First-principles data

When monoclinic ordered Ba2Mg1.5Zn0.5Al (space group Cm) is calculated with DFT (r2SCAN), the ΔHf is -0.12 eV/atom.
In experiments on unstrained HfS3 (ZrSe3 type, P21/m), the optical gap is 2.8 eV (optical absorption). We ran HSE06+D3 on monoclinic hafnium trisulfide (space group P2_1/m) (applied [100]–[010] shear of +1.8%) and found that its computed energy gap is 1.88 eV.
We ran DFT (r2SCAN) on tetragonal Ca2AgIn (space group P4/mmm) and found that its product of resistivity and electron mean free path along the c direction is 12.44 10⁻¹⁶ Ω m².
We ran SevenNet-l3i5 (machine-learned potential) on tetragonal RuTiAl (space group I4mm) and found that its bulk modulus is 155 GPa.
We ran PET-MAD-S 1.6 (machine-learned potential) on monoclinic Ta2Nb3WC4 (space group Pm) and found that its ΔHf is -0.61 eV/atom.
When NbOIBr (space group P1) is calculated with HSE06+D3(BJ), the atomic volume is 24.2 A^3/atom.
Measurements on unstrained LiIO3 (P63) find a = 5.481 Å and a density of 4.502 g/cm³ (305 K). When alpha-lithium iodate (biaxial ε∥ = +1.6%, (0001) plane) is calculated with DFT (r2SCAN), the a-axis length is 5.564 Å, the unit cell dimension c is 5.123 Å, the ρ_calc is 4.397 g/cm3, the average nearest-neighbour interatomic distance is 1.866 Å, the shortest I–neighbor distance in the first coordination shell is 1.813 Å and the distance from I to its farthest first-shell neighbor is 1.813 Å.
When rhombohedral RbLi2Bi (space group R3m) is calculated with PET-OMat-S (machine-learned potential), the c44 is 0.63 GPa and the ν_VRH is 0.316.
We ran HSEsol on tetragonal CoPt8 (space group I4/mmm) (P = 10 GPa) and found that its near-Fermi-level density of states (DOS, window half-width ≈ 0.2 eV) is 0.605 states/eV per atom, its spin polarization P close to the Fermi level is 3.61 % and its maximum local spin moment is 2.460 μ_B.
We ran DFT-PBEsol on rhombohedral InAl4P2N3 (space group R3m) and found that its bulk modulus is 120 GPa.
When trigonal KTlO2 (space group P-3m1) is calculated with MS2, the effective mass of electrons is 0.31 m₀.
We ran DFT-PBEsol on tetragonal ordered Zn0.5Hg0.5S (space group I-42d) and found that its effective mass of electrons is 0.07 m₀.
We ran PBE0 on Mg4STe3 (space group Cm) (-1% biaxial strain in the (001) plane) and found that its computed energy gap is 3.45 eV.
We ran PET-MAD-S 1.6 (machine-learned potential) on monoclinic ordered MgSe0.5S1.5 (space group Pm) and found that its atomic volume is 21.5 A^3/atom.
We ran r2SCAN+rVV10 on Ag2GeTe2O (space group Cmc21) and found that its atomic volume is 25.4 A^3/atom.
We ran DFT (r2SCAN) on tetragonal Pt2Pd (space group I4/mmm) and found that its resistivity ρ at 300 K is 10.9 uOhm cm.